[r2SCAN] Mg2Zr3Pd3 [P63/mcm]: electron–phonon coupling constant λ = 0.99, proportion of the total e-ph coupling strength λ carried by the three lowest-lying branches = 15 %, SC transition temperature (Tc) = 8.2 K, anisotropic superconducting transition temperature = 9.8 K, Tc^McMillan = 8.3 K, Allen-Dynes superconducting critical temperature = 8.7 K
[r2SCAN] LaPtAl [Pnma]: maximum phonon frequency = 271 cm^-1, mean phonon frequency = 140 cm^-1, Debye characteristic temperature from the first moment of the phonon spectrum = 269 K, largest gap in the phonon spectrum = 79 cm^-1, energy of zero-point lattice vibrations = 26.0 meV/atom, isochoric specific heat capacity (298 K) = 0.198 J g⁻¹ K⁻¹